Crystal, Symmetry, System, Theory, Remark, Result
Cd1 O4 Sn3, P21/m, "N_O center (site 1 of 4), 1 in every 16 substituted", DFT (LDA), doubtful: it includes the strain energy of another functional's geometry, substitutional energy 3.55 eV
Al1 Pd1 Pt2 Ti3 Zn2(010) surface, Amm2, d_slab = 19.3 Å, DFT-HSE06, -, work function 4.51 eV
BeTe, F-43m, "Ru substituting for Be, 1 in 27", PBEsol+DMFT, -, largest screened d-shell local moment in the paramagnetic phase 1.575 μ_B; highest instantaneous on-site magnetic moment of the d electrons 1.982 μ_B
Cu2 Sc2 Sn1(110) surface, Cmmm, d_slab = 15.8 Å, DFT-PBEsol, -, surface energy per unit area 1.63 J m⁻²
Al1 Mn8 Ti3, P3m1, "vanadium atom occupying a Ti lattice site (next to 3 Al, 12 Mn and 1 Ti), 1 in every 9 substituted", r²SCAN+SOC, -, DOS within ~0.4 eV of E_F 1.067 states/eV per atom
C2 Cu3 Ga1 La2 Os4, I4mm, -, DFT-r2SCAN, -, enthalpy of formation -0.14 eV/atom
N5 Nb4, I4/m, "S_N center (4-fold site), 1 in every 20 substituted", MGGAC, -, DOS within ~0.4 eV of E_F 0.307 states/eV per atom
C1 Ge6 Si5 Sn2, P1, "neutral V_Si center (site 5 of 5), 28-atom host supercell, chemical potentials taken from the elemental phases", N12, doubtful: it includes the strain energy of another functional's geometry, ΔE_f 0.80 eV
C1 N1 Si1 Ti3, P-3m1, "O_C center, 1 in every 8 substituted", DFT-PBEsol, doubtful, substitutional energy -3.58 eV
Ag1 Au2 Sn4, R-3m, -, PET-OMat-S (machine-learned potential), -, VRH shear modulus G 11.11 GPa; E_VRH 31.46 GPa; elastic modulus C11 75.33 GPa; elastic modulus C12 60.76 GPa; elastic modulus C13 49.01 GPa; elastic modulus C33 93.48 GPa
Ge1 La1 Zr1, P4/nmm, "neutral V_Zr center, 24-atom simulation cell", DFT (LDA), -, DOS within ~0.4 eV of E_F 1.175 states/eV per atom
KTlCl4, I41/a, -, AM05, doubtful: it includes the strain energy of another functional's geometry, enthalpy of formation -1.11 eV/atom